DFT results

SevenNet-0 (machine-learned potential) gives LiFeN [Pmn2_1, no. 31] a lowest q = 0 optical phonon frequency ν_opt (minus sign if imaginary) of 104.4 cm^-1.